Computed values

At the PBEsol + Landauer transport level, the body-centred cubic Mo(110) / O / body-centred cubic Mo(110) stack with O at 55.2 × 10¹⁴ cm⁻² (bottom layer named first, in-plane close-packed directions parallel) (remark: the same calculation in r2SCAN missed its lab check on sharp joins of pure metals; an idealized interface; a lower structure may exist) shows a RA of the spin-up channel alone of 17.0 fΩ m² and a specific resistance of the spin-down channel of 22.3 fΩ m². At the rev-vdW-DF2 level, the band of the Si-H stretch of SiH3 bonded to Si (one mode per cell) at the reacting site after the step SiH3Cl(g) → SiH3* + Cl* (at two bonded surface atoms (bare Si and bare Si)) on Si(110) slab with H atoms on the remaining surface sites (A_cell = 1.3 nm²) (remark: the product may have lower forms) shows a wave number (harmonic) of 2177 cm⁻¹. At the ωB97M-V//PBE0-D3(BJ) level, the gas-phase reaction GeH3(iPr) → GeH2 + C3H8 (remark: this method missed its lab check) shows an enthalpy of activation at 298 K (one step) of 251.5 kJ mol⁻¹, a Gibbs activation energy of the one-step reaction at 298 K and 1 bar of 249 kJ mol⁻¹, a Gibbs activation energy of the one-step reaction at 500 K and 1 bar of 248 kJ mol⁻¹ and a Gibbs activation energy of the one-step reaction at 700 K and 1 bar of 247 kJ mol⁻¹. At the HSE06 hybrid DFT level, Ni on Cu's site in Cu2O [Pn-3m] (remark: a charge may not be stable; this method missed its lab check) shows a lowest stable charge state of -1 e. According to PBEsol ΔSCF on r²SCAN+rVV10 geometries, a C atom (in C8H11O2Si; bonded to 2 C and Si) of reacted SiPh(OMe)3 (split into C8H11O2Si (on O) and CH3O (on Si)) on dehydrated amorphous SiO2 with strained, exposed Si sites and 1.4 free OH/nm² (θ = 0.69 nm⁻²) (remark: not checked against measurements; one small patch, and a learned potential made the glass; the surface is metastable, as it has a lower form; other products may be lower) has a core-level C 1s binding-energy shift (relative to C bonded to 2 C and Si in gaseous SiPh(OMe)3) of -0.57 eV. According to DFT-LDA, a 3-layer stack of MoS2 in AbA BaB AbA stacking (sites lettered from the bottom, anions in capitals) (remark: not checked against measurements) has a VBM energy with the top-side vacuum level set to zero of -5.524 eV and a conduction band minimum relative to the top vacuum level of -4.574 eV. According to LDA on r²SCAN+rVV10 geometries, a polar o-phase (Pca21) HfO2 (011) film with 8 layers of metal ions and vacuum on both sides (polar axis along c, 1 HCl adsorbed on each surface per 37 Å² cell) (remark: not checked against measurements) has a polymorph energy of the bulk from which the slab was cut, measured from the monoclinic (P21/c) bulk of 48.6 meV per cation. According to PBE0-D3(BJ)//ωB97X-D3(BJ), gaseous Nb(OH) (name: hydroxoniobium) (remark: the triplet is spin-contaminated, so the true gap may differ much) has an E_el(S = 1) − E_el(S = 2) of 0.70 eV. According to r²SCAN+rVV10 with PBEsol's Born charges and ε∞, CaZrO3 (perovskite) (monodomain (001) epilayer at 0 K, 0% equibiaxial strain, Pnma, pseudocubic a ≤ b, fixed-strain boundary conditions) (remark: not checked against measurements) has a smallest eigenvalue of the static dielectric tensor of 28.7, a middle principal value of the diagonalised static permittivity tensor of 29.4 and a largest principal component of the total (electronic + ionic) static dielectric tensor of 50.5. At the r2SCAN meta-GGA level, an additional C atom in a-W2N (in one cell, at the highest saddle of the easiest endless path, with nearby atoms W 1.97, W 2.05, W 2.13, W 2.13, W 2.13 Å away) (remark: a learned potential made the glass) shows a partial charge on carbon from Bader analysis of -1.43 e, an est. partial vol. of C of 8.1 Å3 and a maximum host-atom displacement (W atom) of 0.43 Å. According to GGA-PBEsol, interstitial C at the (112)[1-10] symmetric tilt grain boundary in θ-CuAl2 (one solute atom per 0.83 nm²) (remark: not checked against measurements; the fracture surfaces are metastable) has a free-surface minus interface segregation energy per solute atom (Rice-Wang, negative = embrittling), with the most stable site on either fracture surface of -0.05 eV. At the r2SCAN meta-GGA level, a Mg_Ga-C_O pair in beta-Ga2O3 [C2/m, No. 12] (charge +2, at a 6-fold site of Ga and a 3-fold site of O, C1 symmetry, local vibrational mode: the 2nd highest of 2, mainly a stretch of O-C) (remark: its lab check passed, but had no case like this) shows a wave number within the harmonic approximation of 975 cm⁻¹, a harmonic wavenumber ν̃ with the defect's carbon-12 atom replaced by carbon-13 of 950 cm⁻¹ and a harmonic vibrational frequency with ¹⁸O substituted for ¹⁶O at an O site 1.41 Å from the defect C atom of 962 cm⁻¹. At the CCSD(T)//ωB97X-D3(BJ) level, the gas-phase ion-pair formation e⁻ + RuI → Ru⁺ + I⁻ + e⁻ (remark: not checked against measurements; includes a large, rough spin-orbit shift; an atom's spin-orbit lowering may be too small) shows a 0 K thermochemical threshold energy of 6.83 eV. According to ωB97M-V/SMD//B3LYP-D4, the aqueous cleavage of the Sn-O bond of Sn(OH)2F-OSn(OH)3 (a cluster model of SnO2) by OH⁻ (3 further explicit waters, etchant at 1 mol/L, hydrolysis) (remark: this method missed its lab check; the change with temperature is unreliable; the metal has fewer neighbors than in many solids, so may react far more easily than its film; the metal may hold too few waters; ωB97M-V's barriers on metals are below measured ones; forms with a further bridge, which can be much lower, were left out) has a Gibbs free energy barrier at 80 °C (largest rise from the reactants or any preceding minimum) of 49.3 kJ mol⁻¹ and a log10 of the Eyring rate constant per bond (s⁻¹) at 80 °C and 1 M etchant of 5.6. At the LAK on r²SCAN geometries level, a Zn atom (bonded to 3 O; to 4 O without the defect; 1.81 Å from the defect) at an O vacancy holding one H (charge -1; as H on metal; the missing O was bonded to 1 Ga and 2 Zn; nearest metals Ga at 1.5 Å, Zn at 1.7 Å, Zn at 1.8 Å, Zn at 2.7 Å and Ga at 3.3 Å) in In-Ga-Zn oxide (amorphous, 1:3:6 metal atomic ratio) (remark: such values missed their lab check; a learned potential made the glass; metals trap two of the electrons, and in HSE06 such forms are almost never as stable as charge +1) shows a ⁶⁷Zn NMR quadrupolar coupling parameter C_Q of -33.9 MHz. At the HSE06 hybrid DFT level, a vacancy of Ti in rutile TiO2 [P42/mnm] (charge -1, spin 1/2, about C1 symmetry, nucleus: O with 1 O at 1.30 Å and 2 Ti at 2.14 to 2.37 Å, 1.3 Å from the atom with the most spin) (remark: this charge is never the stable one; the state is in doubt) shows an isotropic part of the ¹⁷O hyperfine tensor of -38.3 MHz, an A_dip(¹⁷O) (A∥ = A_iso + 2A_dip) of -68.9 MHz, a ¹⁷O NQCC of -13.9 MHz, an asymmetry parameter η of 0.69, a site spin magnetisation (Voronoi-cell integration) of 0.389 electrons and an atomic s spin population ρ_s (PAW sphere) of 0.007 electrons. According to r²SCAN+rVV10, polar orthorhombic (Pca21) HfO2 with Sr on 3.12% of the cation sites and compensating vacancies on 1.56% of the O sites ((001) film, biaxial strain ε = 0%, one quasi-random cation arrangement in a Hf31SrO63 cell) has a CN_eff(Sr) of 6.3, an average bond distance of Sr to its bonded neighbors of 2.434 Å, a CN_eff(Hf) of 6.7, an average bond distance of Hf to its bonded neighbors of 2.128 Å, a CN_eff(O) of 3.4 and an average bond distance of O to its bonded neighbors of 2.129 Å. At the B3LYP-D4/C-PCM level, aqueous-phase Si–O bond scission by H3PO4 + H3O⁺ in the SiO2 model cluster Si(OH)3-OSiH3 (3 additional explicit water molecules, 1 M preassociated etchant, associative pathway) (remark: this method missed its lab check; a lower path may exist) shows a rise in G at 25 °C evaluated between the same two points as the ωB97M-V barrier of 63.0 kJ mol⁻¹. At the r²SCAN with half a core hole level, an O atom (neighbours Ga at 1.79 Å (which has 4 O), Zn at 1.90 Å (4 O), In at 2.06 Å (6 O)) in In-Ga-Zn oxide (amorphous, 4:1:1 metal atomic ratio) (quenched structure 1, no defects, broadening of 1 eV, energy axis shifted so the ZnO peak matches experiment) (remark: such values missed their lab check; a learned potential made the glass) shows an O K-edge absorption threshold (taken at a cross-section of 0.25 Mb) of 532.47 eV, a centre of gravity of the oxygen K-edge X-ray absorption spectrum over 528–548 eV of 539.11 eV, an energy position of peak 1 of 3 in the O K-edge X-ray absorption near-edge structure of 534.6 eV, an O K-edge absorption peak energy (2nd of 3 peaks) of 539.1 eV and a photon energy at the 3rd of 3 O K-edge absorption maxima of 543.1 eV. At the optB88-vdW//rev-vdW-DF2 level, Ni(cyclo[CCHCHCHCH])(CH2CHCH2) adsorbed on Al/Ni-terminated NiAl(110) precovered with 0.6 Ni(Cp) per nm² (1.64 nm² cell) (remark: the same calculation in rev-vdW-DF2 missed its lab check on clean surfaces; the clean surface's cell may differ in width) shows an adsorption energy penalty vs. the clean surface (positive = weaker binding) of -0.03 eV. At the HSE06 on r²SCAN geometries level, an In atom (neighbours O at 2.11, 2.19, 2.19, 2.26, 2.29 and 2.35 Å; nearest metal Ga at 3.12 Å; 4.2 Å from the defect) at an O vacancy holding one H (charge 0; as H on metal; the missing O was bonded to 1 In and 2 Ga; nearest metals In at 1.7 Å, Ga at 1.8 Å, In at 2.7 Å, Ga at 2.8 Å and Ga at 3.3 Å) in In-Ga-Zn oxide (amorphous, 1:2:1 metal atomic ratio) (remark: a learned potential made the glass; it may ionize in a larger cell; this form is never the stable one in HSE06) shows a s contribution to the local spin moment in the PAW sphere of 0.005 electrons, a spin-up minus spin-down p occupancy of the atom's PAW sphere of 0.002 electrons and a d spin density integrated over the atom's PAW sphere of 0.000 electrons. According to harmonic transition-state theory on RPBE//rev-vdW-DF2, CH3CH(CH3)CH(CH3)CH3(a) → CH3CH(CH3)C(CH3)CH3(a) + H(a) on the Ru(0001) facet has a log₁₀(k_−1/s⁻¹), reverse step, per site with θ = 1 for each reacting adsorbate, T = 300 °C of 8.2 and a log₁₀ of the surface reaction probability per collision from the gas phase at 300 °C of -18.5. At the rev-vdW-DF2 level, In substituting for one Al atom at a depth of 5.4 Å in Al-terminated Al3Ti(110) shows a height h of In above the top atoms of the bare surface of -5.31 Å, an off-center displacement of In of 0.04 Å, a distance between In and the closest Al atom of 2.77 Å, a distance between In and the closest Ti atom of 2.90 Å, a partial charge on In from Bader analysis of -1.04 e and a maximum host-atom displacement Δr_max of 0.11 Å. At the rev-vdW-DF2 level, the reaction CoCp(CO)2* → CoCp(CO)* + CO* on Co(0001) (remark: this method missed its lab check) shows a reaction barrier measured from the adsorbed reactant of 0.16 eV and an E_a,app (from the gas-phase reactant) of -2.42 eV. At the B3LYP-D4/C-PCM level, the aqueous cleavage of the Si-Si bond of Si(SiH3)2(OH)-SiH3 (a cluster model of silicon) by HF2⁻ (4 further explicit waters, etchant at 1 mol/L, associative path) (remark: this method missed its lab check) shows a rise in G at 25 °C evaluated between the same two points as the ωB97M-V barrier of 80.4 kJ mol⁻¹. According to PBE0-D3(BJ)//ωB97X-D3(BJ), the gas-phase oxidative addition Rh(C2H4)2(acac) + H2 → RhH2(C2H4)2(acac) (acac: acetylacetonate) (remark: the same calculation in ωB97M-V missed its lab check on activation energies) has a Δ‡H at 298 K (singlet PES, referenced to separated reactants) of 71.6 kJ mol⁻¹. At the rev-vdW-DF2 level, an adlayer of CH3O on the Si termination of Mo5Si3(110) (lateral cell area: 1.01 nm²) (remark: not checked against measurements) shows an average formation energy ΔE_form per adsorbed species at 1.0 adsorbates/nm², with gaseous CH4, H2O and H2 as references of -0.10 eV, an average formation energy ΔE_form per adsorbed species at 2.0 adsorbates/nm², with gaseous CH4, H2O and H2 as references of -0.07 eV, an average formation energy ΔE_form per adsorbed species at 3.0 adsorbates/nm², with gaseous CH4, H2O and H2 as references of -0.05 eV, an average formation energy ΔE_form per adsorbed species at 6.0 adsorbates/nm², with gaseous CH4, H2O and H2 as references of 0.10 eV, an average formation energy ΔE_form per adsorbed species at 8.0 adsorbates/nm², with gaseous CH4, H2O and H2 as references of 0.20 eV and an average formation energy ΔE_form per adsorbed species at 9.0 adsorbates/nm², with gaseous CH4, H2O and H2 as references of 0.30 eV. At the harmonic transition-state theory on r²SCAN+rVV10//rev-vdW-DF2 level, the reaction Ni(iPr-amd)2* → Ni(iPr-amd)* + iPr-amd* on Si-terminated NiSi2(111) (iPr-amd: N,N'-diisopropylacetamidinate) (remark: the same calculation in rev-vdW-DF2 missed its lab check on barriers; the path may rise further; only an estimate, as no saddle converged) shows a 200 °C forward rate constant, log10(k/s⁻¹) of -6.9, a 300 °C forward rate constant, log10(k/s⁻¹) of -3.4, a 400 °C forward rate constant, log10(k/s⁻¹) of -0.9, a log₁₀(k_−1/s⁻¹), reverse step, per site with θ = 1 for each reacting adsorbate, T = 300 °C of -21.5 and a log₁₀ of the surface reaction probability per collision from the gas phase at 300 °C of 0.0. At the CCSD(T)//ωB97X-D3(BJ) level, dissociative electron attachment to gas-phase BBr3(CO) yielding BBr2(CO)⁻ + Br (remark: not checked against measurements) shows a 0 K thermochemical threshold energy of 0.94 eV. At the ωB97X-D3(BJ) level, gaseous GaMe(NH2) (name: amido(methyl)gallium) shows a ZPVE of 1.639 eV, an ω_min (harmonic) of 18 cm⁻¹ and a largest harmonic wavenumber of 3711 cm⁻¹. According to r²SCAN+rVV10//rev-vdW-DF2, Al(N(CH3)2)2(acac) adsorbed on Al/Rh-terminated RhAl(110) (acac: acetylacetonate) (remark: the same calculation in rev-vdW-DF2 missed its lab check) has an E_ads (negative if bound) of -2.69 eV and an E_form (ref. Al(s), CH4(g), H2O(g), NH3(g), H2(g)) of 5.20 eV. According to PBE0-D3(BJ)//ωB97X-D3(BJ), the fragmentation of NiH into nickel and hydrogen atoms in the vapor phase (remark: not checked against measurements; the double hybrid and the other functionals disagree) has a ΔE_diss(0 K) of 2.68 eV.